Formula	Case	Method	Remark	Initial-state O 1s core-level shift (CLS) from the mean O binding energy in the defect-free film [eV]	Initial-state O 1s core-level binding energy shift relative to the same atom in the defect-free structure [eV]
InGaZnO4 in the amorphous phase	O atom (bonded to 1 In and 2 Ga; 2.63 Å from the defect) at interstitial H (charge -1; as H on metal; nearest metals Zn at 1.6 Å, Zn at 1.8 Å, Ga at 2.6 Å, Zn at 2.7 Å and In at 3.2 Å)	r2SCAN meta-GGA	not checked against measurements; a learned potential made the glass; usually not the lowest form at this charge; without the cell's charged background, about 0.2 eV higher per unit of positive charge; with the core hole its sign may differ	0.32	-0.15